DFT results

Compound & Symmetry & Case & Theory & Remark & Result \\
\hline
BSe & Fmm2, no. 42 & - & DFT-LDA & doubtful & mean electron mass 0.37 m_e \\
Cs2PbF2Br4 & C2/m & - & SevenNet-0+D3(BJ) (machine-learned potential) & doubtful: it relaxed to a cell whose proportions differ from the given one's by over 8%; without LO-TO splitting & top optical phonon 334 cm-1 \\
Co$_5$Pd$_2$Ni$_5$ & C2/m, no. 12 & (010) in-plane biaxial strain of -2% & r2SCAN meta-GGA & - & volume 11 Å³/atom \\
Cs$_2$AuBi & Cmcm, no. 63 & (100) in-plane biaxial strain of +3% & HSE06 hybrid DFT & - & calculated band gap 1.1 eV \\
Ti4InP3 & P63/mmc & - & MACE-MPA-0 (machine-learned potential) & without LO-TO splitting & top optical phonon 358 cm-1 \\
YNi$_4$SnAl$_2$ & R-3m, no. 166 & - & DFT-LDA & - & calculated band gap 0.0 eV \\
Nb$_{12}$WO$_{33}$ & C2, no. 5 & (100) in-plane biaxial strain of -0.5% & RS-DDH & - & calculated smallest direct gap 3.912 eV \\
Lu$_3$CP & Cmcm, no. 63 & - & DFT-LDA & - & density of states within about 0.2 eV of the Fermi level 0.766 states/eV per atom \\
FePtPd2 & P3m1 & spins up-up-down-down & optB86b-vdW & - & net moment 0.0 μB/atom \\
NaSbO$_3$ & Cmcm, no. 63 & +1% strain applied along the [010] axis & r2SCAN meta-GGA & - & energy relative to the unstrained cell 0.936 meV/atom; uniaxial stress, positive in tension 2.830 GPa \\
FeSnAl & I4mm & - & DFT-LDA & - & density of states within about 0.2 eV of the Fermi level 0.401 states/eV per atom; mean Fermi velocity 3.445 10⁵ m/s; spin polarisation near the Fermi level -2.70 %; largest spin moment on one atom 1.053 μB \\
Li$_2$CdTl & F-43m, no. 216 & - & DFT-LDA & - & volume 18 Å³/atom \\
W$_2$GaC & R3m, no. 160 & - & PET-OMAD-S (machine-learned potential) & - & shear modulus (Hill average) 43.01 GPa; Young's modulus (Hill average) 120.2 GPa; elastic constant C11 210.5 GPa; elastic constant C12 164.5 GPa; elastic constant C13 220.8 GPa; elastic constant C33 335.1 GPa \\
MnRhCl$_6$ & C2, no. 5 & ↑↑↓ & HSE06 hybrid DFT & - & net moment 0.2 μB/atom \\
CrPd$_9$Ag$_2$ & P4/mmm, no. 123 & NM calculation & DFT (PBEsol) & - & volume 15 Å³/atom \\
ZrNb$_3$N$_4$ & Pm-3m, no. 221 & - & r2SCAN meta-GGA & - & density 8.000 g/cm³; mean distance to the nearest neighbour 2.228 Å; lattice constant a 4.455 Å; mean distance from the Nb site to its 6 nearest neighbours 2.228 Å \\
CrPt$_5$ & P4/mmm, no. 123 & +1% equibiaxial strain in (001), other strain components zero & DFT-LDA & - & density of states within about 0.2 eV of the Fermi level 1.327 states/eV per atom \\
Pb$_2$ZnO$_2$Cl$_2$ & C2/m, no. 12 & +3% equibiaxial strain in (001), other strain components zero & rev-vdW-DF2 & - & energy relative to the unstrained cell 12.56 meV/atom; mean in-plane stress, positive in tension 3.327 GPa \\
In2Ga2N2AsSb & C2 & - & r2SCAN meta-GGA & - & mean distance from the N site to its 4 nearest neighbours 2.114 Å \\
MnFe$_3$ & Pmma, no. 51 & +1.5% strain applied along the [100] axis & DFT (PBEsol) & - & longest distance from Mn to its first shell of neighbours 2.804 Å; mean transverse strain -0.425 % \\
Cu$_8$Sn$_3$ & C2/m, no. 12 & - & SevenNet-0 (machine-learned potential) & - & shear modulus (Hill average) 16.32 GPa; Young's modulus (Hill average) 46.65 GPa; Poisson's ratio (Hill average) 0.429; longitudinal speed of sound in a polycrystal 3.870 km/s; transverse speed of sound in a polycrystal 1.362 km/s; elastic Debye temperature 187.6 K \\
Y$_2$Ag$_2$In$_3$ & C2/m, no. 12 & - & PET-OMat-S (machine-learned potential) & - & energy of formation -0.4 eV/atom \\
Bi$_2$GaS$_4$I & C2/m, no. 12 & constrained to the Bi$_2$InS$_4$I lattice & r2SCAN meta-GGA & - & mean electron mass 0.47 m_e \\
VTa$_2$TiN$_4$ & P3m1, no. 156 & - & DFT (PBEsol) & - & density of states within about 0.2 eV of the Fermi level 0.413 states/eV per atom \\